- bare monoclinic HfO2(001), surface Hf atom (bonded to 5 O, and to N of the adsorbate; 0.9 Å below the adsorbate-free surface's top heavy atom) beside intact adsorbed N2, coverage 0.95 per nm²: r²SCAN ΔSCF on r²SCAN+rVV10 geometries (remark: its lab check passed, but had no case like this; the surface is metastable, as it has a lower form; less sure for a transition metal in a compound) Hf 4f7/2 relative binding energy (substrate line set to zero) 0.12 eV, initial-state part of BE(Hf 4f7/2) − BE(substrate Hf 4f7/2) -0.06 eV, final-state term of ΔEB(Hf 4f7/2) relative to the substrate peak 0.18 eV